Compound; Symmetry; System; Theory; Result; expt.
MgGaAlSnAs4; Pc; -; r²SCAN+rVV10; "mass density 4.51 g/cc; E_compound − E_competing phases 18 meV atom⁻¹; energy of cohesion 3.48 eV per atom"; -
B₂CuTa₂; P4/mbm, No. 127; -; DFT (r2SCAN); volume per atom 11.3 A^3/atom; -
Au₃Ba₄Ra₂Sb₃; P-3m1, No. 164; -; r²SCAN+rVV10; volume per atom 35.4 A^3/atom; -
Th14Hf7TiO44; P1; -; DFT (r2SCAN); total magnetic moment per atom 0.00 Bohr magnetons per atom; -
NOP; I2₁2₁2₁, No. 24; -; diffusion Monte Carlo on cohesion (with LDA's fixed nodes); atomisation energy per atom calculated with diffusion QMC 4.91 eV per atom; -
AlO₄P; Pnma, No. 62; -; DD-r²SCANH; computed electronic band gap 10.72 eV; AlO4P (phase not stated): optical gap 8.1 eV
Mn₃Nb₃Si₂Zn; P-62m, No. 189; double counting: fixed, bands: r2scan, kelvin: 600; r²SCAN+DMFT at 600 K with a fixed double counting; magnetic-ion character at the poorer band edge in DMFT, set to 0 if gapless or if a wide band determines the gap 0.00 %; -
Ti2CuZn3; P63/mmc; (11-22) surface; DFT (r2SCAN); surface energy σ 1.80 J m-2; -
BaGaO₄Y; Cmcm, No. 63; NM calculation; r²SCAN+U; computed electronic band gap 4.04 eV; -
LaTaON2; Imma; (121) surface; r²SCAN+rVV10; VBM depth below vacuum 4.90 eV; -
TiFeRh3ZnGa2; Pmm2; -; DFT (r2SCAN); volume per atom 13.5 A^3/atom; -
Ag4ZnS3; P1; -; r²SCAN+rVV10; "mass density 6.29 g/cc; E_compound − E_competing phases 34 meV atom⁻¹; energy of cohesion 3.24 eV per atom"; -